Task: estimate the r²SCAN+rVV10 result for PrOBr (P4/nmm) (at 600 K).
Answer: frequency ω at which the normalized cumulative κ_L reaches 50% 74 cm-1 and frequency ω at which the normalized cumulative κ_L reaches 90% 390 cm-1

Task: estimate the r²SCAN result for cubic AuInCr4S8 (F-43m, no. 216) (300 K).
Answer: frequency ω at which the normalized cumulative κ_L reaches 50% 85 cm-1 and frequency ω at which the normalized cumulative κ_L reaches 90% 198 cm-1

Task: estimate the r²SCAN result for monoclinic La2ScInO6 (P21/c, no. 14) (300 K).
Answer: frequency ω at which the normalized cumulative κ_L reaches 50% 50 cm-1 and frequency ω at which the normalized cumulative κ_L reaches 90% 154 cm-1

Task: estimate the r²SCAN+rVV10 result for In6Se7 (P21/m) (at 300 K).
Answer: frequency ω at which the normalized cumulative κ_L reaches 50% 31 cm-1 and frequency ω at which the normalized cumulative κ_L reaches 90% 107 cm-1

Q: What does r²SCAN give for Ca5SnS6 (C2/m) (at 600 K)?
A: The frequency ω at which the normalized cumulative κ_L reaches 50% is 62 cm-1 and the frequency ω at which the normalized cumulative κ_L reaches 90% is 229 cm-1.

Task: estimate the r²SCAN+rVV10 result for monoclinic Ba2CaGa2As4 (C2/m, no. 12) (300 K).
Answer: frequency ω at which the normalized cumulative κ_L reaches 50% 42 cm-1 and frequency ω at which the normalized cumulative κ_L reaches 90% 98 cm-1

Task: estimate the r²SCAN+rVV10 result for orthorhombic Fe4TeSe3 (Amm2, no. 38) (300 K).
Answer: frequency ω at which the normalized cumulative κ_L reaches 50% 39 cm-1 and frequency ω at which the normalized cumulative κ_L reaches 90% 94 cm-1

Q: What does r²SCAN give for Cu2MgO4 (I41/amd) (at 300 K)?
A: The frequency ω at which the normalized cumulative κ_L reaches 50% is 96 cm-1 and the frequency ω at which the normalized cumulative κ_L reaches 90% is 246 cm-1.

Task: estimate the r²SCAN result for tetragonal CaZnPF (P4/nmm, no. 129) (300 K).
Answer: frequency ω at which the normalized cumulative κ_L reaches 50% 67 cm-1 and frequency ω at which the normalized cumulative κ_L reaches 90% 216 cm-1

Q: What does r²SCAN give for orthorhombic LiLa4AuO8 (Cmmm, no. 65) (300 K)?
A: The frequency ω at which the normalized cumulative κ_L reaches 50% is 67 cm-1 and the frequency ω at which the normalized cumulative κ_L reaches 90% is 321 cm-1.

Q: What does r²SCAN give for triclinic GaAl3O6 (P-1, no. 2) (600 K)?
A: The frequency ω at which the normalized cumulative κ_L reaches 50% is 95 cm-1 and the frequency ω at which the normalized cumulative κ_L reaches 90% is 335 cm-1.

Q: What does r²SCAN give for rhombohedral NaCrSeS (R3m, no. 160) (300 K)?
A: The frequency ω at which the normalized cumulative κ_L reaches 50% is 89 cm-1 and the frequency ω at which the normalized cumulative κ_L reaches 90% is 159 cm-1.

Task: estimate the r²SCAN result for rhombohedral Mg2InSbO6 (R3, no. 146) (300 K).
Answer: frequency ω at which the normalized cumulative κ_L reaches 50% 71 cm-1 and frequency ω at which the normalized cumulative κ_L reaches 90% 133 cm-1

Task: estimate the r²SCAN result for Ca2NCl (R-3m) (at 600 K).
Answer: frequency ω at which the normalized cumulative κ_L reaches 50% 111 cm-1 and frequency ω at which the normalized cumulative κ_L reaches 90% 244 cm-1

Task: estimate the r²SCAN result for monoclinic gadolinium zirconate (Gd2Zr2O7) (C2/m, no. 12) (300 K).
Answer: frequency ω at which the normalized cumulative κ_L reaches 50% 47 cm-1 and frequency ω at which the normalized cumulative κ_L reaches 90% 171 cm-1

Task: estimate the r²SCAN+U result for Ca2BiMnO6 (Cmc21) (at 300 K).
Answer: frequency ω at which the normalized cumulative κ_L reaches 50% 43 cm-1 and frequency ω at which the normalized cumulative κ_L reaches 90% 325 cm-1

Q: What does r²SCAN give for Cr4SnSe8 (R-3m) (at 300 K)?
A: The frequency ω at which the normalized cumulative κ_L reaches 50% is 41 cm-1 and the frequency ω at which the normalized cumulative κ_L reaches 90% is 82 cm-1.

Q: What does r²SCAN+U give for rhombohedral MnHf4(PO4)6 (R-3, no. 148) (300 K)?
A: The frequency ω at which the normalized cumulative κ_L reaches 50% is 50 cm-1 and the frequency ω at which the normalized cumulative κ_L reaches 90% is 145 cm-1.

Task: estimate the r²SCAN+U result for infinite-layer SrFeO2 (P4/mmm) (at 300 K).
Answer: frequency ω at which the normalized cumulative κ_L reaches 50% 104 cm-1 and frequency ω at which the normalized cumulative κ_L reaches 90% 292 cm-1

Q: What does r²SCAN+U give for rhombohedral Mn2InTaO6 (R3, no. 146) (600 K)?
A: The frequency ω at which the normalized cumulative κ_L reaches 50% is 55 cm-1 and the frequency ω at which the normalized cumulative κ_L reaches 90% is 156 cm-1.

Task: estimate the r²SCAN result for half-Heusler VCoSn (300 K).
Answer: frequency ω at which the normalized cumulative κ_L reaches 50% 84 cm-1 and frequency ω at which the normalized cumulative κ_L reaches 90% 225 cm-1

Task: estimate the r²SCAN result for tetragonal SrB2C2 (I4/mcm, no. 140) (600 K).
Answer: frequency ω at which the normalized cumulative κ_L reaches 50% 316 cm-1 and frequency ω at which the normalized cumulative κ_L reaches 90% 707 cm-1

Q: What does r²SCAN+U give for rhombohedral GaMoF6 (R-3, no. 148) (300 K)?
A: The frequency ω at which the normalized cumulative κ_L reaches 50% is 63 cm-1 and the frequency ω at which the normalized cumulative κ_L reaches 90% is 157 cm-1.

Task: estimate the r²SCAN result for spinel Cu2GeO4 (I41/amd, no. 141) (300 K).
Answer: frequency ω at which the normalized cumulative κ_L reaches 50% 80 cm-1 and frequency ω at which the normalized cumulative κ_L reaches 90% 189 cm-1